crystal  system  method  remark  position of the +1/0 charge transition level relative to the valence-band maximum of 4H-SiC [eV]  position of the 0/-1 charge transition level relative to the valence-band maximum of 4H-SiC [eV]
H interstitial near the nitrided SiO₂/4H-SiC interface on the polar faces  interface 2: nitrided SiO₂/4H-SiC(0001̄), C face, depth into amorphous SiO₂: 0.2 Å, bonded neighbors: 1 N (charge +1), 1 C (charge -1)  TASK  one site in one model; a metastable level in HSE06; includes a wider rearrangement of the stack; its rebonding leaves an atom further out short of a bond; the same calculation in HSE06 missed its lab check  0.98  1.23